DFT results

Task: estimate the r2SCAN on r2SCAN+rVV10 geometries result for a surface Ru atom (bonded to H, 6 Al and 4 Ru; 0.1 Å above the adsorbate-free surface's top heavy atom; one of 2 alike) beside adsorbed atomic H on RuAl(110) (clean surface) (adsorbate coverage of 1.00 per nm²).
Answer: ground-state QTAIM charge of Ru -1.59 e and Bader atomic charge q(Ru) in the core-hole final state, hole charge counted -1.46 e

Q: What does r2SCAN on r2SCAN+rVV10 geometries give for a surface Ru atom (bonded to 9 Ru, and to O and C of the adsorbate; 1.2 Å below the adsorbate-free surface's top heavy atom; one of 2 alike) beside the adsorbed product of the step Ru(dmbd)(CO)3 → C9H9O3Ru* + H* (Ru(dmbd)(CO)3 dissociates at a C-H bond of one of the diene's methyls; dmbd = 2,3-dimethylbutadiene) on 0.25 ML O(hcp)/Ru(0001)-(2×2) (adsorbate coverage of 0.99 per nm²) (remark: the product may have lower forms)?
A: The ground-state QTAIM charge of Ru is 0.19 e and the Bader atomic charge q(Ru) in the core-hole final state, hole charge counted is -0.13 e.